First-principles data

wurtzite InN, Feᵢ center; r²SCAN; shortest Fe–N separation, defect charge +3 1.96 Å; shortest Fe–N separation, defect charge +2 1.95 Å
GaAl7N8 (Cm), interstitial Fe, an ordered alloy; DD-RSH-CAM; shortest Fe–N separation, defect charge +3 1.93 Å; shortest Fe–N separation, defect charge +2 2.04 Å; shortest Fe–N separation, defect charge +1 2.08 Å; shortest Fe–N separation, defect charge 0 2.06 Å; shortest Fe–N separation, defect charge -2 1.96 Å